| Formula | Symmetry | Case | Theory | Remark | CBM effective mass [m_0] |
|---|---|---|---|---|---|
| ScGa2AlO6 | C2/c | - | r2SCAN | - | 0.39 |
| RbBaBr3 | Pmmn | - | PBEsol+D3(BJ) | - | 0.38 |
| ordered SrS0.2Se0.8 | I4/mmm | - | PBEsol | doubtful | 0.38 |
| InSbSe | Pm | - | rev-vdW-DF2 | - | 0.49 |
| MgSb2F8 | C2/m | - | N12-SX | doubtful | 1.92 |
| CuSe2Cl | P21/c | sheet, 2 layers | r2SCAN+D3(BJ) | - | 1.12 |
| Rb2CdSnCl6 | R-3 | - | LDA | - | 0.38 |
| ordered K0.75Na0.25NbO3 | Im-3m | - | mBJ | doubtful | 0.50 |
| Ba2ZnNAs | P2_1/m | - | PBEsol+D3(BJ) | doubtful | 0.31 |
| BaSrCuSi2O7 | P2_1 | - | r2SCAN+D4 | doubtful | 2.22 |
| ordered In0.25Ga0.75Te0.5Se0.5 | Cm | - | r2SCAN+D3(BJ) | - | 0.12 |
| CsMgAgS2 | Cmme | - | optB88-vdW | doubtful | 0.56 |